Computed values

BiPdSe(001) surface [P213], 9.6-Å-thick slab | GGA-PBEsol | average DOS within approximately ±0.2 eV of the Fermi level: 0.447 states/eV per atom
Al5Ni2Pt2Rh, slab model of the (110) surface, approximately 8 Å thick, indexed in the ordered unit cell, with Co on the outermost Pt sites | HSE06 hybrid DFT | average DOS within approximately ±0.2 eV of the Fermi level: 0.248 states/eV per atom | spin polarisation in the vicinity of the Fermi level: 7.21 % | largest local magnetic moment (spin contribution): 1.716 Bohr magnetons
GaNbPd(110) surface [I4mm], 6.1-Å-thick slab | TM | electron work function: 4.29 eV
Nb5Ta4 [P-3m1], Mn_Ta center (next to 8 Nb), site fraction 1/16 | r2SCAN+rVV10 | average DOS within approximately ±0.4 eV of the Fermi level: 1.250 states/eV per atom
CrPd6Pt [P4/mmm] | r2SCAN+rVV10 | average DOS within approximately ±0.4 eV of the Fermi level: 1.241 states/eV per atom | spin polarisation in the vicinity of the Fermi level: 40.21 % | largest local magnetic moment (spin contribution): 3.425 Bohr magnetons
Hf6PtSe2 [P-62m] | PET-MAD-S 1.6 (machine-learned potential) | formation energy from the elements: -0.76 eV per atom
Fe2NiPt(10-10) surface [R-3m], 4.5-Å-thick slab | HSE06 hybrid DFT | calculated band-gap energy: 0.00 eV
Pt4ZnCd2Al [Fmm2] | DFT-LDA (remark: doubtful: it includes the strain energy of another functional's geometry) | alloy formation enthalpy from the I4/mmm parent compounds Pt4Zn3Al and Pt4Cd3Al: 46.41 meV/atom
AgCa4Pt3 [R-3m], neutral Ca_Ag center, supercell size: 32 atoms | r2SCAN meta-GGA | mean outward displacement of first-shell atoms from the defect site: 0.013 Å | maximum change in position of a host atom: 0.140 Å
AmOBr, Y substituting for Am in a sheet, 12.5% Y | r2SCAN meta-GGA (remark: doubtful) | average DOS within approximately ±0.4 eV of the Fermi level: 0.697 states/eV per atom | spin polarisation in the vicinity of the Fermi level: 100 %
Ni2Si2Ti [I4/mmm], neutral V_Ni center, supercell size: 25 atoms | r2SCAN meta-GGA | average DOS within approximately ±0.4 eV of the Fermi level: 0.600 states/eV per atom
tavorite FLiNiO4S, Mn_Li center, site fraction 1/4 | r2SCAN meta-GGA (remark: doubtful: the moment doesn't fit the electron count, so bands are partly filled on this k-mesh) | calculated largest gap near E_F: 2.341 eV | calculated HOMO-LUMO energy gap ΔE_HL: 0.000 eV
ordered In0.75Al0.25P0.5Sb0.5 [Cmm2] | HSE06 hybrid DFT | calculated largest gap near E_F: 0.719 eV | calculated HOMO-LUMO energy gap ΔE_HL: 0.719 eV
STeW, 2D sheet | r2SCAN meta-GGA | ionization potential: 5.12 eV
TaNbW2Co6Ni6 [Imm2] | PET-OMat-S (machine-learned potential) | formation energy from the elements: -0.17 eV per atom
CsCaHCl2 [P4/mmm] | PET-MAD-S 1.6 (machine-learned potential) | C44: 15.77 GPa | Poisson's ratio (Voigt–Reuss–Hill average): 0.252 | longitudinal wave speed c_L in a polycrystal: 4.020 km s⁻¹ | transverse sound velocity v_t of the polycrystalline aggregate: 2.316 km s⁻¹ | θ_D from the mean sound velocity: 253.4 K
lanthanum orthotantalate(101) surface [I41/a], 4.9-Å-thick slab | r2SCAN meta-GGA | calculated band-gap energy: 4.84 eV
Al2Ga5P4Sb3 [Cm], Ge_Sb center (site 2 of 3), site fraction 1/9 | r2SCAN meta-GGA | calculated HOMO-LUMO energy gap ΔE_HL: 0.000 eV
La2Rh(11-20) surface [R-3m], 6.4-Å-thick slab | optPBE-vdW | electron work function: 3.07 eV
CN3Nb2Ti2(010) surface [C2/m], 6.1-Å-thick slab | r2SCAN meta-GGA | calculated band-gap energy: 0.00 eV
ordered AuN2Te0.5Se0.5 [P1] | PBEsol+D3 (remark: doubtful: it includes the strain energy of another functional's geometry) | alloy formation enthalpy from the P-1 parent compounds AuN2Te and AuN2Se: 1.247 meV/atom
ordered K0.5Na0.5GeAs(11-20) surface [P3m1], 3.8-Å-thick slab | LAK (remark: doubtful: it includes the strain energy of another functional's geometry) | γ_surf: 0.39 J m-2
Ag2BiCa4S8Sb [C2/m] | r2SCAN meta-GGA | formation energy from the elements: -1.29 eV per atom
ordered Mg0.5Zn0.5S(100) surface [Pmn21], 11.7-Å-thick slab | GGA-PBEsol | calculated band-gap energy: 2.89 eV
Br6MgRbSb(11-20) surface [P312], 7.1-Å-thick slab | HSEsol | calculated band-gap energy: 4.18 eV
AgCa2Se4Y [P2/m], Br_Se center (next to 2 Ag, 3 Ca and 1 Y), site fraction 1/16 | r2SCAN meta-GGA (remark: doubtful: the moment doesn't fit the electron count, so bands are partly filled on this k-mesh) | net μ_spin per cell: 0.536 Bohr magnetons | largest local magnetic moment (spin contribution): 0.055 Bohr magnetons
AsFrH [C2/m], neutral V_H center, supercell size: 36 atoms | GGA-PBEsol (remark: doubtful: the moment doesn't fit the electron count, so bands are partly filled on this k-mesh) | net μ_spin per cell: 0.750 Bohr magnetons | largest local magnetic moment (spin contribution): 0.160 Bohr magnetons
ScSnTe [P4/nmm], In_Sc center, site fraction 1/8 | DFT-LDA (remark: doubtful: it includes the strain energy of another functional's geometry) | substitutional energy: 3.05 eV
MoS8TiV2 [Pmm2] | rVV10 | incompressibility: 52 GPa
C5Hf2NbTi2 [R-3m], neutral Ti_Nb center, 40-atom supercell, referenced to the pure elements | MS-B86bl (remark: doubtful: it includes the strain energy of another functional's geometry) | defect formation energy: -0.56 eV
δ-Al3Ni2, Ge_Ni center, site fraction 1/12 | WC (remark: doubtful: it includes the strain energy of another functional's geometry) | substitutional energy: 1.90 eV
ordered TiIn0.5Ga0.5(110) surface [P4/mmm], 4.1-Å-thick slab | SevenNet-l3i5 (machine-learned potential) | γ_surf: 1.18 J m-2